Calculated properties

Zn₆MgO₇ (Cm), biaxially strained by +1.5% in the (001) plane by SevenNet-0 (machine-learned potential) → energy relative to the unstrained cell 2.169 meV/atom, mean in-plane stress, positive in tension 1.866 GPa
AlGaP₂ (R3m), shear strain of +2.4% between the [0001] and [1-100] directions by GFN1-xTB (tight binding) → energy relative to the unstrained cell 1.245 meV/atom, shear stress 0.717 GPa
ZrWS₃Se (P3m1), biaxially strained by +1.2% in the (0001) plane by r2SCAN+D3(BJ) → volume 21.1 Å³ per atom
AsSbSe3 (R3m) by r²SCAN → electron effective mass 0.18 electron masses